## amorphous InGaZnO4 of low density (4.75 g/cm³), O atom (bonded to 1 Ga and 2 Zn at 1.83 to 2.02 Å), defect-free, quenched sample 6
r²SCAN with semicore states results
remark: such values missed their lab check; a learned potential made the glass
oxygen-17 quadrupolar coupling C_Q: 4.65 MHz